First-principles data

* potassium actinium bismuth telluride (K2AcBiTe4) (space group P2/m, monoclinic): PET-MAD-S 1.6 (machine-learned potential) average volume per atom 39.2 Å^3/atom
* hafnium titanium tin sulfide (HfTiSnS6) (space group R-3, rhombohedral), R-3 site ordering, fraction of unlike pairs = 100%: HSE06+D3 average volume per atom 22.0 Å^3/atom
* CaAu4Hg2 (space group I4/mmm): r2SCAN meta-GGA average volume per atom 21.0 Å^3/atom
* Sn4C2AsSe (space group P-6m2, hexagonal): r²SCAN+rVV10 average volume per atom 18.6 Å^3/atom
* Al2NP (space group Pmn2_1, orthorhombic): SOGGA11 average volume per atom 14.5 Å^3/atom
* CuAu-ordered GaP0.5As0.5: LAK average volume per atom 22.4 Å^3/atom
* CuAgGaBO4 (space group I-4): SevenNet-l3i5 (machine-learned potential) average volume per atom 10.8 Å^3/atom
* Ag2SrGeS2Se2 (space group P1, triclinic), P1 site ordering, fraction of unlike pairs = 50%: DFT (PBEsol) average volume per atom 23.3 Å^3/atom